First-principles data

Formula; Symmetry; Case; Theory; Remark; Result
amorphous Al2O3 surface bearing 7.2 OH groups per nm²; -; "reaction C5H15N2OSi* + H* → C5H16N2OSi at a full inhibitor layer of tris(dimethylamino)(methyl)silane (bound by SiMe(NMe2)3 + H* → SiC5H15N2* + C2H7N; 1.8 per nm²), supercell area of 1.11 nm²"; transition-state theory on rev-vdW-DF2//r²SCAN+rVV10; "r2SCAN+rVV10 missed its lab check on layers' densities and losses; one patch of a glass that a learned potential made; the slab has a lower form"; "log10 of the site-normalized net reaction rate in s⁻¹ at 150 °C, with competing channels neglected 1.4; log10 of the site-normalized net reaction rate in s⁻¹ at 250 °C, with competing channels neglected 5.0; log10 of the site-normalized net reaction rate in s⁻¹ at 350 °C, with competing channels neglected 7.4; log10 of the site-normalized net reaction rate in s⁻¹ at 450 °C, with competing channels neglected 9.1"
SiH3Cl_ad on the Si termination of tetragonal MoSi2(112) already bearing F adatoms at an areal density of 14.5 nm⁻²; -; A = 1.24 nm²; r²SCAN+rVV10//rev-vdW-DF2; "the same calculation in rev-vdW-DF2 missed its lab check on clean surfaces; the surface itself rearranges; the layer has a lower arrangement that the search missed; may include a further rebuilding of the surface"; "adsorption energy E_ads (negative = bound) -0.52 eV; adsorption energy relative to that on the clean surface (positive = destabilized) -0.17 eV"
Si(100)-(2×1) with H-Si-Si-H surface dimers (one H per dimer atom); -; inhibitor layer of butanal (bound by butanal + H* → C4H9O*), supercell area 1.18 nm², surface density 0.8 molecules per nm²; r²SCAN+rVV10; this layer may not form; "highest occupied level of the slab relative to vacuum -5.07 eV; lowest unoccupied state of the slab, referenced to vacuum -3.43 eV"
P42/nmc-phase Hf0.5Zr0.5O2 whose cation sites are 3.12% Gd and whose anion sites are 1.56% F; -; fully relaxed Zr16Hf15GdO63F supercell, one special quasi-random structure; r²SCAN+rVV10; -; "effective coordination of Gd atoms 7.6; average length of bonds to Gd 2.305 angstrom; effective coordination of Hf atoms 6.5; average length of bonds to Hf 2.138 angstrom; effective coordination of Zr atoms 6.6; average length of bonds to Zr 2.154 angstrom"
(0001)-oriented β-Si3N4 with 6.0 NH2 and 6.0 NH surface species per nm²; -; band of the N-H stretch of hydrogen-bonded NH2 bonded to Hf and Si (one mode per cell) at the reacting site after the step N-H* + Hf(OMe)4 → N-Hf(OMe)3* + MeOH, simulation cell of 1.5 nm²; PBEsol; "not checked against measurements; the product may have lower forms; rough, from few k-points"; in-plane IR intensity per cell (x + y) 230 km/mol
InGaZnO4; P2/m; Ir on Ga's site, with its cations ordered, net spin 1 μB at charge +3 and 0 μB at charge +2; HISS; such values missed their lab check; "Franck–Condon energy E_FC in final charge state +3, from the ground-state geometry of initial charge state +2 0.89 eV; HR factor, q = +3, starting at the q = +2 geometry 22; ħΩ (charge +3, +3/+2 configuration coordinate) 34 meV; Franck–Condon energy E_FC in final charge state +2, from the ground-state geometry of initial charge state +3 0.98 eV; HR factor, q = +2, starting at the q = +3 geometry 24; ħΩ (charge +2, +3/+2 configuration coordinate) 35 meV"
gas-phase dissociative ionization e⁻ + InCl2(NEtMe) → InCl2⁺ + NEtMe + 2 e⁻; -; -; ωB97M-V//ωB97X-D3(BJ); not checked against measurements; thermochemical threshold at 0 K 10.47 eV
the gas-phase reaction Hf(CH3O)3Cp + SiH3NHSiH3 → Hf(N(SiH3)2)(CH3O)3 + CpH; -; "second reactant: a molecular model of an imide bridge; surface modeled: silicon nitride"; ωB97M-V//ωB97X-D3(BJ); not checked against measurements; enthalpy of the singlet transition state relative to the separated reactants at 298 K 97.0 kJ/mol
gas-phase reaction MoCl5(OEt) → MoCl5 + OEt; -; -; a collision-limit estimate on ωB97M-V//PBE0-D3(BJ); "not checked against measurements; unsure, as CCSD(T) disagrees"; "upper-limit estimate of log10(k_∞ / s⁻¹) at T = 200 °C 2.2; upper-limit estimate of log10(k_∞ / s⁻¹) at T = 300 °C 5.3; upper-limit estimate of log10(k_∞ / s⁻¹) at T = 400 °C 7.5"
clean (0001) surface of ruthenium; -; "reaction [C6H15O3Si]* + Ru(EtCp)2 → EtCp* + [C6H15O3Si]Ru(EtCp)* (Ru(EtCp)2 = bis(ethylcyclopentadienyl)ruthenium) at a full inhibitor layer of trimethoxy(propyl)silane (bound by Si(nPr)(OMe)3 → SiC6H15O3* + ½ H2; 1.9 per nm²), supercell area of 1.57 nm²"; rev-vdW-DF2//r²SCAN+rVV10; not checked against measurements; reaction energy with the products still adsorbed, referenced to the separated reactants 2.20 eV
Al6Re; Cmcm; Re on Al's site, the 8f Al site; RPBE + dilute-defect thermodynamics; not checked against measurements; effective E_f of the defect in stoichiometric material at low T 1.79 eV
initially adsorbate-free monoclinic HfO2(-111) after uptake of 6.9 HF per nm²; -; cell area 1.31 nm²; r²SCAN+rVV10; a rebuilt layer, which a real surface needn't reach; ΔV_vac relative to the unmodified surface, referenced to the bulk-like potential in the slab interior 0.42 eV
gas-phase abstraction Pt(MeCp)(CH3)3 + NH2 → Pt(MeCp)(CH2)(CH3)2 + NH3; -; -; PW6B95-D3(BJ)//ωB97X-D3(BJ); the same calculation in ωB97M-V missed its lab check on activation energies; doublet TS enthalpy relative to isolated reactants (T = 298 K) 10.9 kJ/mol
Cl adatom on Co(0001); -; -; RPBE; -; "nearest-neighbour distance to Co at the preferred adsorption site 2.38 angstrom; adsorption height at the most stable site, measured from the clean surface's topmost atom 1.91 angstrom; net Bader charge at the lowest-energy adsorption site -0.54 e; absolute Hirshfeld spin moment of the adatom at its most stable site 0.10 μB; energy in the hcp hollow less that in the fcc hollow -0.034 eV"
isolated neutral Na–S diatomic system; -; lowest-lying state found, central collision (b = 0), energy in the centre-of-mass frame; scalar-relativistic r²SCAN; not checked against measurements; "turning-point distance for a collision energy of 1 eV 1.735 angstrom; turning-point distance for a collision energy of 3 eV 1.620 angstrom; turning-point distance for a collision energy of 10 eV 1.383 angstrom; turning-point distance for a collision energy of 30 eV 1.084 angstrom; turning-point distance for a collision energy of 100 eV 0.798 angstrom; turning-point distance for a collision energy of 300 eV 0.590 angstrom"
clean (110) surface of molybdenum; -; "reaction Mo(CO)6 → Mo(CO)5* + CO* at a full inhibitor layer of ethanethiol (bound by EtSH → C2H5S* + ½ H2; 5.9 per nm²), less one molecule per cell,, A = 1.54 nm², P = 10 Pa"; transition-state theory on optB88-vdW//r²SCAN+rVV10; "not checked against measurements; from a constrained structure, not a true saddle; the inhibitors move aside, over an unknown barrier; the top may be a constrained point on the way into the layer; with estimated vibrations"; log10 of the forward rate constant from the adsorbed state (s⁻¹) at 250 °C -0.4
wurtzite GaN; -; rhodium interstitial, net spin moment: 2 μB for charge +1, 1 μB for charge 0; r²SCAN; "one vibration describes it poorly; such values missed their lab check"; "HR factor, q = +1, starting at the q = 0 geometry 27; ħΩ (charge +1, +1/0 configuration coordinate) 21 meV; ħΩ (charge 0, +1/0 configuration coordinate) 19 meV; emission FWHM at 0 K for hole capture in charge state 0 0.29 eV"
breaking of the silicon–silicon bond in Si(SiH3)(OH)2-SiH3 (a molecular model of silicon) by the F⁻ anion with the NH4⁺ cation in water; -; explicit solvation by 3 extra waters, 1 molar etchant in preassociated form, associative channel; PBE0-D3(BJ)/SMD//B3LYP-D4; this method missed its lab check; relative Gibbs energy of the post-reaction complex (25 °C, separated reactants as zero) -74.0 kJ/mol
fourth intermediate in the aqueous cleavage of the Ge-O bond of Ge(OH)F2-OGe(OH)3 (a cluster model of GeO2) by water; -; "3 further explicit waters, in pure water, associative path; at this point: adduct"; ωB97M-V/SMD//B3LYP-D4; -; "Wiberg index of the scissile Ge–O bond to the leaving group 0.32; partial charge on the central Ge from IAO population analysis 1.78 e; leaving-oxygen IAO charge -0.78 e"
cubic InP; F-43m, cubic; sodium-on-indium substitution; r²SCAN+rVV10 with HSE06 band edges + a polaron self-interaction correction; may be too deep; "(-1/-2) level relative to the valence band maximum 0.74 eV; (-1/-2) level's depth below the conduction band minimum 0.67 eV"
gas-phase dissociation SnCl3(StBu)⁺ → SnCl2(StBu)⁺ + Cl; -; -; ωB97M-V//ωB97X-D3(BJ); not checked against measurements; dissociation energy D_0 2.09 eV
trigonal SiO2; P3_121, trigonal; decohesion between adjacent (0001) planes, low-temperature (α) quartz form; r²SCAN; "this method missed its lab check; may depend on the slab's thickness; the slab may have begun to change phase, so it may depend on the thickness; leaves out plastic flow and lattice trapping"; "minimum Griffith mode-I fracture toughness over crack-front directions 0.35 MPa m^0.5; highest mode-I Griffith critical stress intensity K_G among all crack-front directions 0.352 MPa m^0.5"
hydroxylated m-ZrO2(001) at a bridging OH coverage of 7.5 nm⁻²; -; "surface Zr atom (bonded to 6 O, and to Cl of the adsorbate; 1.1 Å below the adsorbate-free surface's top heavy atom) beside the adsorbed product of the step O-H* + HfCl4 → O-HfCl3* + HCl, at a coverage of 0.93/nm²"; r²SCAN ΔSCF on r²SCAN+rVV10 geometries; "its lab check passed, but had no case like this; its calibration, in a metal, may not carry over; the product may have lower forms; less sure for a transition metal in a compound"; Zr 3d5/2 core-level binding energy (CLBE, from the surface's pre-adsorption vacuum level, aligned to one measured peak) 186.57 eV
formation of the H⁺ fragment ion from gaseous SiH2(NSi2H6)⁺ by neutral loss of SiH(NSi2H6); -; -; ωB97M-V//ωB97X-D3(BJ); not checked against measurements; dissociation energy D_0 9.14 eV
decomposition SiClI2* → SiClI* + I* over Si-terminated IrSi(011), indexed with b < a < c; -; -; harmonic transition-state theory on rev-vdW-DF2; this method missed its lab check on barriers; "log₁₀ of the forward rate constant k_f (s⁻¹) at 200 °C 12.4; log₁₀ of the forward rate constant k_f (s⁻¹) at 300 °C 12.5; log₁₀ of the forward rate constant k_f (s⁻¹) at 400 °C 12.5; log10(k_rev/s⁻¹) at 300 °C, per site at unit coverages 6.2"
amorphous Ga-Zn-O with Ga:Zn = 1:2; -; "O atom (neighbours Ga at 1.87 Å (which has 4 O), Zn at 1.97 Å (4 O), Zn at 2.02 Å (4 O), Zn at 2.05 Å (4 O); 3.07 Å from the defect) at an O vacancy holding one H (charge +1; as H on metal; the missing O was bonded to 4 Zn; nearest metals Zn at 1.8 Å, Zn at 2.0 Å, Zn at 2.5 Å, Zn at 3.0 Å and Ga at 3.0 Å)"; r²SCAN; "such values missed their lab check; a learned potential made the glass"; "oxygen-17 quadrupolar coupling C_Q 1.99 MHz; asymmetry parameter η of the electric field gradient tensor 0.24"
gas-phase reaction SiF4 + H2O → SiF3(OH) + HF; -; -; r²SCAN-D4//PBE0-D3(BJ); "not checked against measurements; the barrier from the reactants' complex may be much higher"; one-step activation enthalpy at 298 K relative to the separated reactants 83.3 kJ/mol
adsorbed Ca atom on the Ca termination of C15 Al2Ca(111); -; most stable of the surface-atom displacements tried in the original surface cell; r²SCAN + transition-state theory with r²SCAN vibrations; "this method missed its lab check on pure metals' adatoms; uses lower magnetic states in which it wasn't relaxed; this form of the face wouldn't be stable in equilibrium"; "base-10 logarithm of the defect diffusion coefficient (cm²/s) at 300 °C -5.4; log10 of the surface mass-transport diffusivity δD (cm³/s) at 100 °C, stoichiometric crystal -30.8; log10 of the surface mass-transport diffusivity δD (cm³/s) at 300 °C, stoichiometric crystal -23.0; log10 of the surface mass-transport diffusivity δD (cm³/s) at 400 °C, stoichiometric crystal -20.9"
gaseous BEtCl; -; name: chloro(ethyl)boron; ωB97M-V//ωB97X-D3(BJ); -; "energy change of the cation on relaxation from the neutral geometry -1.34 eV; energy change of the anion on relaxation from the neutral geometry -0.57 eV"
one Ga atom on a perfect, vacancy-free 1H-MoTe2 ML sheet (freestanding); -; -; RPBE on r²SCAN+rVV10 geometries; not checked against measurements; activation energy for penetration of the sheet from the site where it lands 2.27 eV
the aqueous half-reaction [Mo(OH)3(H2O)3]⁺ + e⁻ ⇌ [Mo(OH)3(H2O)3]; -; -; LC-ωPBE-D3(BJ)/SMD//B3LYP-D4 with no outer waters and a literature proton hydration energy; "the same calculation in ωB97M-V/SMD missed its lab check; the method's mean absolute error on like measurements is 0.44 V"; standard reduction potential vs. SHE -0.62 V
phosphosilicate glass with one P to eight Si (modelled as Si32P4O74); -; reaction P=O + NH3 → P(NH2)-OH of one molecule with one P=O bond, mean over 3 typical bonds; PBE0-D3(BJ) on r²SCAN+rVV10 geometries; "the same calculation in r2SCAN+rVV10 missed its lab check on reaction energies; the glass is a bond-switching model"; reaction energy relative to the gas-phase molecule and the pristine glass (negative = exothermic) 0.61 eV